{"compound": "a single Mo adatom on Cu(111) under 1.5% of biaxial compression", "method": "transition-state theory on PBEsol with r2SCAN+rVV10's prefactor", "remark": "not checked against measurements; only a scale, as the barrier is under 3 kT", "single-path hopping rate in the most favourable direction at 25 °C [s⁻¹]": 5.6e+11, "single-path hopping rate in the most favourable direction at 100 °C [s⁻¹]": 6.5e+11, "single-path hopping rate in the most favourable direction at 250 °C [s⁻¹]": 7.7e+11, "single-path hopping rate in the most favourable direction at 400 °C [s⁻¹]": 8.5e+11}